Simulation summary

Cd2ZnSSe2 (Cmc21) was studied in r2SCAN, where its computed smallest direct gap equals 1.484 eV. Within SevenNet-0+D3(BJ) (machine-learned potential), a neutral Pb-on-Sr antisite in Sr4PbSe5 (I4/m) (30-atom cell, from the pure elements) is found to have an energy of formation of 3.15 eV. Within vdW-DF, a tantalum-for-zirconium substitution in intermetallic ZrHg (#123) (1 of 16 replaced) is found to have a density of states within about 0.4 eV of the Fermi energy of 0.943 states/eV per atom. The (110) surface of intermetallic Sc2IrPt (#123) (d_slab = 9.1 Å) was studied in r2SCAN (remark: doubtful), where its density of states within about 0.2 eV of the Fermi energy equals 0.601 states/eV per atom. Within EV93, a lithium-for-magnesium substitution in magnesium vanadium iodide (MgVI4) (#166) (1 of 4 replaced) is found to have a computed maximum bandgap in the neighbourhood of the Fermi energy of 1.387 eV and a computed energy gap between occupied and unoccupied states of 0.000 eV. Within r2SCAN, the (001) surface of intermetallic CaRhSn2 (#63) (d_slab = 3.7 Å) is found to have an electron work function of 4.33 eV. Cu substituting for Cd (site 3 of 3) in CdHgTe2 (P3m1) (1 in 9) was studied in HSE06 (remark: doubtful: it includes the strain energy of another functional's geometry), where its substitution energy E_sub equals 1.42 eV. The (001) surface of intermetallic Fe3Ni2 (#53) (d_slab = 11.3 Å) was studied in r2SCAN, where its electron work function equals 4.56 eV. Within r2SCAN+rVV10, ordered GaTe0.375Se0.625 (#8) is found to have a formation enthalpy of -0.55 eV/atom. A neutral native selenium interstitial in ordered W0.5Mo0.5Se1.5Te0.5 (#25) (relative to the pure elements, supercell of 24 atoms) was studied in rVV10 (remark: doubtful: the cells may differ in a second way, such as a distortion that only some of them made, so their differences needn't come from the stated change), where its energy of formation equals 2.84 eV. Within r2SCAN+SOC, a neutral silicon vacancy (site 4 of 4) in niobium iridium palladium silicide (Nb4IrPd3Si4) (#6) (calculated in a cell of 24 atoms) is found to have a density of states within about 0.4 eV of the Fermi energy of 0.501 states/eV per atom. The (100) surface of intermetallic W2Al5 (#127) (d_slab = 4.6 Å) was studied in HSE06, where its computed energy gap equals 0.00 eV.